[SevenNet-l3i5 (machine-learned potential)] As₂Mo₂P₂TaW (Pm), superlattice with a 1 + 1 repeat: formation energy = -0.48 eV per atom
[rev-vdW-DF2] MoS₂ (molybdenum disulphide), 2D sheet, two monolayers in the same orientation, sulfur above sulfur: ionization energy = 5.90 eV